First-principles data

Within r²SCAN+rVV10, a C atom (in C4F5; bonded to 2 C, and to Si of the surface) of reacted hexafluorobutadiene (split into C4F5 (on Si) and F (on Si)) on Si(100)-(2×1), with one F on each dimer atom (coverage 0.85 per nm²) (remark: other products may be lower) is found to have a min. C-C bond distance of 1.34 angstrom, a maximum bond distance r_max(C–C) of 1.45 angstrom, a bond length between adsorbate C and surface Si of 1.86 angstrom and a height above the topmost non-hydrogen atom of the adsorbate-free surface of 0.4 angstrom.